DFT results

According to r2SCAN, HfFe31Pd32 (I4/mmm) has a magnetization M of 1.68 Bohr magnetons per atom.
At the r2SCAN level, the (10-1) surface of Zn15TcO16 (Cm) shows a surface energy γ of 1.23 J/m^2.
According to r2SCAN, Ba4O3H2 (Cmce, #64) has a magnetization M of 0.00 Bohr magnetons per atom.
According to r2SCAN, Y6UO12 (R-3, #148) has a calculated bandgap energy of 2.17 eV.
According to r2SCAN+rVV10, PbGeS2 (Pmn21, #31) has a bulk modulus of 36 GPa.
At the r2SCAN level, Hf2Ta2C3 (C2/m, #12) shows a mass per unit volume of 13.49 g/cm3, a formation energy with respect to competing phases of 38 meV atom⁻¹, a cohesive energy Ec of 8.24 eV/atom and an electronic DOS g(EF) of 0.28 per eV per atom.
At the HSE06 level, CsNaS (P4/nmm, #129) shows a calculated bandgap energy of 3.49 eV.
At the r2SCAN level, ZrNbNi6 (P-6m2) shows an elongation of the Wulff shape of 1, a flatness of the equilibrium crystal shape of 1.01, a fractional area of the dominant set of symmetry-equivalent faces on the Wulff polyhedron of 35 %, an average surface energy γ_avg of the Wulff particle of 2.37 J/m^2, a formation energy ΔEf for a 5 nm crystallite of -0.118 eV/atom and a Wulff shape sphericity Ψ of 0.96.